{"compound": "ordered Hf0.2Ti0.8Se2", "space_group": "P-3m1", "system": "-1.5% [1-100] uniaxial strain", "method": "PBE+D3(BJ)", "density of states within about 0.4 eV of the Fermi energy [states/eV per atom]": 0.300, "strain energy [meV atom⁻¹]": 1.802, "uniaxial normal stress (compression negative) [GPa]": -1.637}
{"compound": "Mo5Ti3N8", "space_group": "Pmm2", "system": "under uniaxial strain of +3% in the [001] direction, other dimensions fixed", "method": "r2SCAN+rVV10", "density of states within about 0.4 eV of the Fermi energy [states/eV per atom]": 0.326}
{"compound": "Fe2OF3", "space_group": "Cmcm", "system": "biaxially strained by -0.5% in the (001) plane", "method": "PBE", "remark": "not the ground state", "density of states within about 0.4 eV of the Fermi energy [states/eV per atom]": 0.690, "spin polarization P close to the Fermi level [%]": -81.82, "highest spin moment of any atom [μ_B]": 3.953, "strain energy [meV atom⁻¹]": 0.430, "mean biaxial stress (tension positive) [GPa]": -0.749}
{"compound": "Pt2SnTaSe8", "space_group": "P2/m", "method": "r2SCAN+D3(BJ)", "density of states within about 0.4 eV of the Fermi energy [states/eV per atom]": 0.438}
{"compound": "Nb3WS7Se", "space_group": "P3m1", "system": "under 3 GPa pressure", "method": "PBE+D3(BJ)", "remark": "doubtful", "density of states within about 0.4 eV of the Fermi energy [states/eV per atom]": 0.532}
{"compound": "ReTaTe4", "space_group": "P-3m1", "system": "under 6 GPa pressure", "method": "rev-vdW-DF2", "density of states within about 0.4 eV of the Fermi energy [states/eV per atom]": 0.776}
{"compound": "Mo3ReS5Se3", "space_group": "P3m1", "method": "LDA", "density of states within about 0.4 eV of the Fermi energy [states/eV per atom]": 0.255, "highest spin moment of any atom [μ_B]": 0.000}
{"compound": "GaMo4Se8", "space_group": "F-43m", "method": "PBEsol", "density of states within about 0.4 eV of the Fermi energy [states/eV per atom]": 0.379, "spin polarization P close to the Fermi level [%]": -22.35, "highest spin moment of any atom [μ_B]": 0.200}